First-principles data

Compound	Theory	Remark	Result
C2/m TaTe2(20-1) deposited on Fm-3m LiBr(100)	r²SCAN+rVV10	this method failed a lab check: work of separation	work of separation 0.221 J m-2
Bi(0001) on Ti-terminated Ti2AlC(0001)	r²SCAN+rVV10	-	work of separation 2.59 J m-2; work of adhesion (capped at twice the metal surface energy) 0.622 J m-2; contact angle (CA) 0 degrees; metal–substrate distance 2.33 Å
R-3c AlF3(01-12) deposited on P42/mcm AgTaF6(001)	r²SCAN+rVV10	-	work of separation 0.991 J m-2; minimum interfacial distance 1.79 Å; interfacial dipole shift 1.96 eV
P-31m SrSb2O6(10-12) deposited on Fd-3m Si(100)	r²SCAN+rVV10	-	work of separation 2.34 J m-2; minimum interfacial distance 1.64 Å; interfacial dipole shift -0.211 eV
I4/mmm In(110) deposited on Pmn21 Ag3PS4(110)	r²SCAN+rVV10	this method failed a lab check: work of separation	work of separation 0.686 J m-2
F-43m CdS(110) deposited on P21/c SrBiO3(10-1), fit 2	r²SCAN+rVV10	-	work of separation 1.02 J m-2; minimum interfacial distance 2.22 Å; interfacial dipole shift 1.99 eV
I4/mmm In(001) deposited on P63mc GaN(10-10)	r²SCAN+rVV10	this method failed a lab check: work of separation	work of separation 1.38 J m-2
P63/mmc Lu(10-11) on I41md NbAs(101)	r²SCAN+rVV10	-	work of separation 3.91 J m-2; minimum interfacial distance 2.81 Å; contact potential difference Φ(Lu) − Φ(NbAs) -1.87 eV
R-3c TeO3(0001) on R-3 ZnGeO3(0001)	r²SCAN+rVV10	-	work of separation 1.89 J m-2; minimum interfacial distance 1.85 Å; interfacial dipole shift 0.967 eV
Nb(110) on TaN-ended Ta2N(−12−11) (ε-Fe2N structure)	r²SCAN+rVV10	-	work of separation 4.19 J m-2; work of adhesion (capped at twice the metal surface energy) 4.19 J m-2; contact angle (CA) 46.4 degrees; metal–substrate distance 2.17 Å
Pm-3m CsPbF3(110) on Pm-3m SrTiO3(110)	r²SCAN+rVV10	-	work of separation 1.02 J m-2; minimum interfacial distance 2.03 Å; interfacial dipole shift -1.16 eV
Fm-3m LiCl(100) deposited on Fm-3m MnS(100)	r²SCAN+rVV10	-	work of separation 0.745 J m-2; minimum interfacial distance 2.55 Å; interfacial dipole shift -0.605 eV